At the scalar-relativistic CCSD(T) level, an isolated V⁰–Re⁰ atom pair (lowest state found, referenced to the free atoms) (remark: not checked against measurements; lacks spin-orbit coupling, which matters here) shows an interaction energy (1 Å apart) of 122.3 eV, an interaction energy (1.1 Å apart) of 70.11 eV, an interaction energy (1.2 Å apart) of 38.71 eV, an interaction energy (1.3 Å apart) of 19.77 eV, an interaction energy (1.4 Å apart) of 8.611 eV and an interaction energy (1.5 Å apart) of 2.323 eV.
At the scalar-relativistic Hartree-Fock level, an isolated C⁰–Cs⁰ atom pair (lowest state found, referenced to the free atoms) (remark: not checked against measurements) shows an interaction energy (0.15 Å apart) of 10733.4 eV, an interaction energy (0.2 Å apart) of 6203.7 eV, an interaction energy (0.25 Å apart) of 3843.4 eV, an interaction energy (0.3 Å apart) of 2537.4 eV, an interaction energy (0.35 Å apart) of 1773.2 eV and an interaction energy (0.4 Å apart) of 1289.8 eV.
At the scalar-relativistic LDA level, an isolated O⁰–Zn⁰ atom pair (lowest state found, referenced to the free atoms) (remark: not checked against measurements) shows an interaction energy (0.125 Å apart) of 11397.8 eV, an interaction energy (0.15 Å apart) of 8202.4 eV, an interaction energy (0.2 Å apart) of 4645.5 eV, an interaction energy (0.25 Å apart) of 2901.3 eV, an interaction energy (0.3 Å apart) of 1952.6 eV and an interaction energy (0.35 Å apart) of 1345.6 eV.
At the scalar-relativistic LDA level, an isolated Ga⁰–Zr⁰ atom pair (lowest state found, referenced to the free atoms) (remark: not checked against measurements) shows an interaction energy (0.3 Å apart) of 7937.8 eV, an interaction energy (0.35 Å apart) of 5344.9 eV, an interaction energy (0.4 Å apart) of 3709.5 eV, an interaction energy (0.45 Å apart) of 2641.7 eV, an interaction energy (0.5 Å apart) of 1943.7 eV and an interaction energy (0.6 Å apart) of 1062.9 eV.
According to scalar-relativistic LDA, an isolated Ar⁰–Tl⁰ atom pair (lowest state found, referenced to the free atoms) (remark: not checked against measurements) has an interaction energy (0.7 Å apart) of 688.1 eV, an interaction energy (0.8 Å apart) of 416.1 eV and an interaction energy (0.9 Å apart) of 260.7 eV.
At the scalar-relativistic PBE0 level, an isolated Rb⁰–Tc⁰ atom pair (lowest state found, referenced to the free atoms) (remark: not checked against measurements) shows an interaction energy (0.3 Å apart) of 9767.3 eV, an interaction energy (0.4 Å apart) of 4632.5 eV, an interaction energy (0.45 Å apart) of 3317.9 eV, an interaction energy (0.5 Å apart) of 2365.3 eV, an interaction energy (0.6 Å apart) of 1298.7 eV and an interaction energy (0.7 Å apart) of 777.4 eV.
At the scalar-relativistic ωB97M-V level, an isolated pair of neutral Be and Ti atoms (lowest electronic state found, relative to the separate atoms) (remark: not checked against measurements) shows an interaction energy (2.2 Å apart) of 0.124 eV.
According to scalar-relativistic MP2, an isolated H⁰–Lu⁰ atom pair (lowest state found, referenced to the free atoms) (remark: not checked against measurements) has an interaction energy (0.07 Å apart) of 7825.5 eV, an interaction energy (0.1 Å apart) of 4467.0 eV, an interaction energy (0.125 Å apart) of 3068.9 eV, an interaction energy (0.15 Å apart) of 2211.2 eV, an interaction energy (0.2 Å apart) of 1240.1 eV and an interaction energy (0.25 Å apart) of 749.4 eV.
At the scalar-relativistic ωB97M-V level, an isolated Y⁰–Ir⁰ atom pair (lowest state found, referenced to the free atoms) (remark: not checked against measurements) shows an interaction energy (0.8 Å apart) of 632.7 eV, an interaction energy (0.9 Å apart) of 379.3 eV and an interaction energy (1 Å apart) of 228.7 eV.
According to scalar-relativistic PBE0, an isolated pair of neutral C and Se atoms (lowest electronic state found, relative to the separate atoms) (remark: not checked against measurements) has an interaction energy (0.125 Å apart) of 9686.8 eV, an interaction energy (0.15 Å apart) of 6978.4 eV, an interaction energy (0.2 Å apart) of 3981.0 eV, an interaction energy (0.25 Å apart) of 2518.6 eV, an interaction energy (0.3 Å apart) of 1719.6 eV and an interaction energy (0.35 Å apart) of 1202.5 eV.
According to scalar-relativistic MP2, an isolated O⁰–Mo⁰ atom pair (lowest state found, referenced to the free atoms) (remark: not checked against measurements) has an interaction energy (1.3 Å apart) of 0.382 eV, an interaction energy (1.4 Å apart) of -3.203 eV and an interaction energy (1.5 Å apart) of -4.786 eV.
According to scalar-relativistic CCSD(T), an isolated Na⁰–Zr⁰ atom pair (lowest state found, referenced to the free atoms) (remark: not checked against measurements; less sure, as one determinant describes the pair poorly) has an interaction energy (1.8 Å apart) of 4.338 eV, an interaction energy (2 Å apart) of 2.216 eV, an interaction energy (2.2 Å apart) of 1.072 eV, an interaction energy (2.4 Å apart) of 0.404 eV, an interaction energy (2.6 Å apart) of 0.027 eV and an interaction energy (2.8 Å apart) of -0.152 eV.
According to scalar-relativistic Hartree-Fock, an isolated pair of neutral Ge atoms (lowest electronic state found, relative to the separate atoms) (remark: not checked against measurements) has an interaction energy (2 Å apart) of -0.104 eV.
According to scalar-relativistic r2SCAN, an isolated Fe⁰–As⁰ atom pair (lowest state found, referenced to the free atoms) (remark: not checked against measurements) has an interaction energy (0.25 Å apart) of 8972.4 eV, an interaction energy (0.3 Å apart) of 5854.7 eV, an interaction energy (0.35 Å apart) of 4011.7 eV, an interaction energy (0.4 Å apart) of 2705.5 eV, an interaction energy (0.45 Å apart) of 1877.6 eV and an interaction energy (0.5 Å apart) of 1346.3 eV.
According to scalar-relativistic PBE0, an isolated Se⁰–Os⁰ atom pair (lowest state found, referenced to the free atoms) (remark: not checked against measurements) has an interaction energy (0.35 Å apart) of 8831.8 eV, an interaction energy (0.4 Å apart) of 6041.3 eV, an interaction energy (0.45 Å apart) of 4262.1 eV, an interaction energy (0.5 Å apart) of 3050.8 eV, an interaction energy (0.6 Å apart) of 1592.9 eV and an interaction energy (0.7 Å apart) of 888.0 eV.
According to scalar-relativistic CCSD(T), an isolated pair of neutral B and Pb atoms (lowest electronic state found, relative to the separate atoms) (remark: not checked against measurements; lacks spin-orbit coupling, which matters here) has an interaction energy (0.8 Å apart) of 143.1 eV, an interaction energy (0.9 Å apart) of 89.40 eV, an interaction energy (1 Å apart) of 57.14 eV, an interaction energy (1.1 Å apart) of 36.92 eV, an interaction energy (1.2 Å apart) of 23.78 eV and an interaction energy (1.3 Å apart) of 15.04 eV.
According to scalar-relativistic PBE0, an isolated pair of neutral Y and La atoms (lowest electronic state found, relative to the separate atoms) (remark: not checked against measurements) has an interaction energy (0.35 Å apart) of 8407.6 eV, an interaction energy (0.4 Å apart) of 5763.2 eV, an interaction energy (0.45 Å apart) of 4132.2 eV, an interaction energy (0.5 Å apart) of 3062.2 eV, an interaction energy (0.6 Å apart) of 1756.8 eV and an interaction energy (0.7 Å apart) of 1023.2 eV.
According to scalar-relativistic Hartree-Fock, an isolated pair of neutral As and Mo atoms (lowest electronic state found, relative to the separate atoms) (remark: not checked against measurements) has an interaction energy (2.2 Å apart) of 0.447 eV.
According to scalar-relativistic MP2, an isolated Br⁰–Sn⁰ atom pair (lowest state found, referenced to the free atoms) (remark: not checked against measurements) has an interaction energy (1.5 Å apart) of 24.60 eV, an interaction energy (1.6 Å apart) of 15.29 eV, an interaction energy (1.8 Å apart) of 4.445 eV, an interaction energy (2 Å apart) of -0.544 eV and an interaction energy (2.2 Å apart) of -2.651 eV.
According to scalar-relativistic MP2, an isolated pair of neutral Ne and Na atoms (lowest electronic state found, relative to the separate atoms) (remark: not checked against measurements) has an interaction energy (0.1 Å apart) of 8369.2 eV, an interaction energy (0.125 Å apart) of 5875.7 eV, an interaction energy (0.15 Å apart) of 4343.3 eV, an interaction energy (0.2 Å apart) of 2630.4 eV, an interaction energy (0.25 Å apart) of 1712.7 eV and an interaction energy (0.3 Å apart) of 1148.7 eV.
According to scalar-relativistic PBE0, an isolated Mg⁰–Ta⁰ atom pair (lowest state found, referenced to the free atoms) (remark: not checked against measurements) has an interaction energy (0.25 Å apart) of 8332.1 eV, an interaction energy (0.3 Å apart) of 5292.2 eV, an interaction energy (0.35 Å apart) of 3517.7 eV, an interaction energy (0.4 Å apart) of 2439.2 eV, an interaction energy (0.45 Å apart) of 1742.7 eV and an interaction energy (0.5 Å apart) of 1266.0 eV.
According to scalar-relativistic CCSD(T), an isolated pair of neutral Li and Mg atoms (lowest electronic state found, relative to the separate atoms) (remark: not checked against measurements) has an interaction energy (1.2 Å apart) of 8.884 eV, an interaction energy (1.3 Å apart) of 6.977 eV, an interaction energy (1.4 Å apart) of 5.554 eV, an interaction energy (1.5 Å apart) of 4.438 eV, an interaction energy (1.6 Å apart) of 3.540 eV and an interaction energy (1.8 Å apart) of 2.229 eV.
At the scalar-relativistic MP2 level, an isolated pair of neutral Ag and Sn atoms (lowest electronic state found, relative to the separate atoms) (remark: not checked against measurements) shows an interaction energy (0.9 Å apart) of 414.1 eV, an interaction energy (1 Å apart) of 267.9 eV, an interaction energy (1.1 Å apart) of 175.5 eV, an interaction energy (1.2 Å apart) of 113.0 eV, an interaction energy (1.3 Å apart) of 71.76 eV and an interaction energy (1.4 Å apart) of 45.43 eV.
At the scalar-relativistic CCSD(T) level, an isolated pair of neutral Ca and Fe atoms (lowest electronic state found, relative to the separate atoms) (remark: not checked against measurements) shows an interaction energy (2 Å apart) of 1.756 eV and an interaction energy (2.2 Å apart) of 0.945 eV.
According to scalar-relativistic CCSD(T), an isolated Be⁰–Ag⁰ atom pair (lowest state found, referenced to the free atoms) (remark: not checked against measurements) has an interaction energy (0.125 Å apart) of 8637.6 eV, an interaction energy (0.15 Å apart) of 6267.7 eV, an interaction energy (0.2 Å apart) of 3709.4 eV, an interaction energy (0.25 Å apart) of 2386.7 eV, an interaction energy (0.3 Å apart) of 1581.5 eV and an interaction energy (0.35 Å apart) of 1077.6 eV.
According to scalar-relativistic ωB97M-V, an isolated Rb⁰–Tl⁰ atom pair (lowest state found, referenced to the free atoms) (remark: not checked against measurements) has an interaction energy (0.35 Å apart) of 10199.9 eV, an interaction energy (0.4 Å apart) of 7044.6 eV, an interaction energy (0.45 Å apart) of 4958.0 eV, an interaction energy (0.5 Å apart) of 3531.8 eV, an interaction energy (0.6 Å apart) of 1921.5 eV and an interaction energy (0.7 Å apart) of 1129.5 eV.
According to scalar-relativistic ωB97M-V, an isolated pair of neutral Li and Ti atoms (lowest electronic state found, relative to the separate atoms) (remark: not checked against measurements) has an interaction energy (0.07 Å apart) of 8450.8 eV, an interaction energy (0.1 Å apart) of 5011.2 eV, an interaction energy (0.125 Å apart) of 3538.7 eV, an interaction energy (0.15 Å apart) of 2630.8 eV, an interaction energy (0.2 Å apart) of 1595.5 eV and an interaction energy (0.25 Å apart) of 1030.0 eV.
According to scalar-relativistic r2SCAN, an isolated pair of neutral Ti and Ga atoms (lowest electronic state found, relative to the separate atoms) (remark: not checked against measurements) has an interaction energy (0.6 Å apart) of 631.2 eV, an interaction energy (0.7 Å apart) of 368.2 eV and an interaction energy (0.8 Å apart) of 229.4 eV.
According to scalar-relativistic Hartree-Fock, an isolated Sn⁰–Sb⁰ atom pair (lowest state found, referenced to the free atoms) (remark: not checked against measurements) has an interaction energy (0.35 Å apart) of 9412.8 eV, an interaction energy (0.4 Å apart) of 6570.3 eV, an interaction energy (0.45 Å apart) of 4785.0 eV, an interaction energy (0.5 Å apart) of 3564.6 eV, an interaction energy (0.6 Å apart) of 2031.0 eV and an interaction energy (0.7 Å apart) of 1187.9 eV.
According to scalar-relativistic LDA, an isolated Os⁰–Pt⁰ atom pair (lowest state found, referenced to the free atoms) (remark: not checked against measurements) has an interaction energy (0.45 Å apart) of 7755.7 eV, an interaction energy (0.5 Å apart) of 5415.8 eV, an interaction energy (0.6 Å apart) of 2757.9 eV, an interaction energy (0.7 Å apart) of 1517.0 eV, an interaction energy (0.8 Å apart) of 869.0 eV and an interaction energy (0.9 Å apart) of 511.1 eV.
At the scalar-relativistic r2SCAN level, an isolated Sc⁰–Hf⁰ atom pair (lowest state found, referenced to the free atoms) (remark: not checked against measurements) shows an interaction energy (0.7 Å apart) of 610.8 eV, an interaction energy (0.8 Å apart) of 359.8 eV and an interaction energy (0.9 Å apart) of 216.7 eV.
At the scalar-relativistic CCSD(T) level, an isolated H⁰–Nb⁰ atom pair (lowest state found, referenced to the free atoms) (remark: not checked against measurements) shows an interaction energy (1.2 Å apart) of 1.096 eV, an interaction energy (1.3 Å apart) of -0.546 eV and an interaction energy (1.4 Å apart) of -1.608 eV.